First-principles data

bare (110) face of GaAs, surface As atom (bonded to 3 Ga, and to Ga of the adsorbate; 0.2 Å below the adsorbate-free surface's top heavy atom; one of 2 alike) beside reacted GaEt3 (split into C4H10Ga (on As) and C2H5 (on Ga)), coverage 0.74 per nm²; HSE06 ΔSCF on r2SCAN+rVV10 geometries (remark: its lab check passed, but had no case like this; other products may be lower); binding energy offset of the arsenic 3d5/2 photoemission peak from the substrate's own peak -0.02 eV